Simulation summary

GGA-PBEsol gives BiSn [I-4m2, No. 119] ((100) in-plane biaxial strain of +1.2%) a softest optical mode frequency at q = 0 (negative if unstable) of 39.64 cm-1.
GGA-PBEsol predicts that MgZnO2 [R3m] (+2.4% biaxial strain in the (0001) plane, other dimensions held) has a softest optical mode frequency at q = 0 (negative if unstable) of 123.3 cm-1, an average high-frequency dielectric constant of 4.010, a n_avg (long-wavelength limit, mean over directions) of 2.002 and an extraordinary minus ordinary refractive index of -0.055.
GGA-PBEsol predicts that Cu3NbS2O2 [Cmm2] has a softest optical mode frequency at q = 0 (negative if unstable) of -107.7 cm-1.
EAM (force field) predicts that Pd5Pt [Pmmm, No. 47] has a softest optical mode frequency at q = 0 (negative if unstable) of 60.55 cm-1.